- TiSn₃S₂Se₄Te₂ (space group P3m1), keeping the TiMo₃S₂Se₄Te₂ lattice: r2SCAN+rVV10 calculated energy band gap 0.00 eV
- Mo₄MnGaSe₈ (space group F4̄3m), biaxially strained by -3% in the (111) plane, cell otherwise fixed: PBEsol+DMFT calculated energy band gap 0.00 eV